FePZr (space group P$\bar{6}$2m) was studied in SevenNet-l3i5 (machine-learned potential), where its volume equals 14.2 Å³ per atom.
Within r2SCAN, 3C-SiC (space group F-43m) (+0.75% uniaxial strain along [110]) is found to have a hole mass (harmonic mean over directions) of 0.455 m_e. Experiment gives unstrained SiC (3C, F-43m) a hole mass of 0.45 m_e.
Within MACE-MPA-0 (machine-learned potential), LaLuNbO$_8$Ta (space group P2) (+2% biaxial (010) strain at constant perpendicular cell length) is found to have an energy relative to the unstrained cell of 11.43 meV/atom and a mean in-plane stress, positive in tension of 6.655 GPa.
Within PBE+U, Eu$_2$Fe$_6$Sn$_5$Tm (space group Immm) is found to have a volume of 20.2 Å³ per atom.
AgNb (space group Cmmm) was studied in SCAN, where its energy of formation equals 0.25 eV per atom.
graphite (C) (space group P6$_3$/mmc) ((0001)-plane biaxial strain: -2.4%) was studied in LDA, where its energy relative to the unstrained cell equals 44.35 meV/atom and its mean in-plane stress, positive in tension equals -35.35 GPa.
AgLi (space group R$\bar{3}$m) (in the LiCu lattice) was studied in PBE, where its mean distance to the nearest neighbour equals 2.617 Å and its mean distance from the Ag site to its 12 nearest neighbours equals 2.631 Å.
InN$_3$SiZn (space group Cc) was studied in r2SCAN, where its volume equals 11.8 Å³ per atom.
AlGaN$_3$Y (space group Cm) (uniaxial [100] strain of +3%) was studied in mBJ (remark: doubtful), where its hole mass (harmonic mean over directions) equals 3.760 m_e.
KNbSe$_3$ (space group R3m) (at 3 gigapascals) was studied in r2SCAN, where its volume equals 26.0 Å³ per atom.
Within PBEsol, BiO$_4$V (space group P4/nbm) ((001)-plane biaxial strain: -1%) is found to have an energy relative to the unstrained cell of 1.288 meV/atom and a mean in-plane stress, positive in tension of -1.663 GPa.
Within GW (G0W0@PBE), F$_2$HLi (space group R$\bar{3}$m) (+2% biaxial (0001) strain at constant perpendicular cell length) is found to have a calculated smallest direct gap of 12.27 eV.